{"compound": "CrRuV", "space_group": "Amm2", "method": "r2SCAN meta-GGA", "K0 [GPa]": 188}
{"compound": "La3O7Sb", "space_group": "Cmcm", "method": "r2SCAN meta-GGA", "K0 [GPa]": 146}
{"compound": "Co2Ga5Zr", "space_group": "I4/mmm", "method": "r2SCAN meta-GGA", "K0 [GPa]": 125}
{"compound": "lithium magnesium alanate", "space_group": "P21/c", "method": "r2SCAN meta-GGA", "K0 [GPa]": 12}
{"compound": "Al3MoRu4", "space_group": "P4/mmm", "method": "r2SCAN meta-GGA", "K0 [GPa]": 245}
{"compound": "In2Rh", "space_group": "P4/mmm", "method": "r2SCAN meta-GGA", "K0 [GPa]": 109}
{"compound": "Hf2MgP3", "space_group": "P-3m1", "method": "r2SCAN meta-GGA", "K0 [GPa]": 112}
{"compound": "AuHfPtZn", "space_group": "F-43m", "method": "r2SCAN meta-GGA", "K0 [GPa]": 171}